DFT results

orthorhombic La2Au2AlInGa4 (Pmm2, No. 25), (1+1) SL | MACE-MPA-0 (machine-learned potential) | E_f -0.64 eV per atom
orthorhombic Hf2TaNbSi2 (Pma2, No. 28), (2+2) SL | r2SCAN | E_f -0.70 eV per atom
orthorhombic W2CoIr (Pmma, No. 51), (1+1) SL | PBEsol | E_f -0.12 eV per atom
tetragonal Cu2TlInSe4 (I-4, No. 82), (1+1) SL | PBEsol | E_f -0.30 eV per atom
trigonal Ga2Al2P3Sb (P3m1, No. 156) | HSE06 (remark: doubtful: it includes the strain energy of another functional's geometry) | E_f -0.47 eV per atom
monoclinic ScGaNb2O8 (P2, No. 3), (1+1) SL | PBEsol | E_f -2.81 eV per atom
IrRhSi2 (Pmn21), 2 + 2 superlattice | PET-OMat-S (machine-learned potential) | E_f -0.75 eV per atom
hexagonal YAgO2 (P63/mmc, No. 194) | r2SCAN | E_f -2.54 eV per atom
rhombohedral Hf3Te2Se (R32, No. 155) | revTPSS (remark: doubtful: it includes the strain energy of another functional's geometry) | E_f -0.90 eV per atom
Ba2La4FeCo (R3m), 1 + 1 superlattice | HSE06 | E_f 0.34 eV per atom
rhombohedral Pt6AlGa (R-3m, No. 166), (2+2) SL | r2SCAN | E_f -0.60 eV per atom
MnFePtNi3 (Pmmm), 2 + 2 superlattice | PET-OMat-S (machine-learned potential) | E_f -0.06 eV per atom
tetragonal Ca2Co2SnSi (P4mm, No. 99), (1+1) SL | MACE-MPA-0 (machine-learned potential) | E_f -0.41 eV per atom
monoclinic Mg4Ag6InHg (P21/m, No. 11), (2+2) SL | PBEsol | E_f -0.20 eV per atom
monoclinic BaPt2BiSb (P21/m, No. 11) | r2SCAN | E_f -0.81 eV per atom
orthorhombic Ca2Ir2In (Immm, No. 71) | r2SCAN | E_f -0.56 eV per atom
orthorhombic Ti4Ni3Pt3 (Amm2, No. 38), (1+1) SL | PBEsol | E_f -0.68 eV per atom
tetragonal FeNiAu2 (P4mm, No. 99) | PET-OMat-S (machine-learned potential) | E_f 0.05 eV per atom
orthorhombic FeCoC (P21212, No. 18), (2+2) SL | HSE06 (remark: doubtful: the cell isn't fully relaxed) | E_f 0.42 eV per atom
Au2Zn3Cu3 (Pmmm), 1 + 1 superlattice | PBEsol+D3(BJ) (remark: doubtful: it includes the strain energy of another functional's geometry) | E_f -0.13 eV per atom
tetragonal LaZnAlGaGe (P4mm, No. 99), (1+1) SL | r2SCAN | E_f -0.50 eV per atom
tetragonal PdPtSi (P4/nmm, No. 129), (1+1) SL | PET-OMat-S (machine-learned potential) | E_f -0.69 eV per atom
cubic Hf6PtPd (Pm-3, No. 200) | PBEsol | E_f -0.41 eV per atom
YTaIr2Sb2 (Pmn21) | PBEsol | E_f -0.75 eV per atom
cubic W3Sn (Pm-3n, No. 223) | optPBE-vdW | E_f 0.42 eV per atom
tetragonal Co6NiPt (P4/mmm, No. 123), (2+2) SL | r2SCAN | E_f -0.01 eV per atom
AgCu2 (Cmcm) | r2SCAN | E_f 0.10 eV per atom
tetragonal AlInSe2 (P4/mmm, No. 123), (1+1) SL | rSCAN | E_f -0.44 eV per atom
orthorhombic FeRuAlP (Pmm2, No. 25), (1+1) SL | HSE06 (remark: doubtful: the cell isn't fully relaxed) | E_f -0.32 eV per atom
rhombohedral Pt2Mg3Ag3 (R-3m, No. 166), (2+2) SL | PBEsol | E_f -0.31 eV per atom
NbWIr6 (P-3m1), 2 + 2 superlattice | PBEsol | E_f -0.50 eV per atom
CaSnO3 (Cmcm) | r2SCAN | E_f -2.47 eV per atom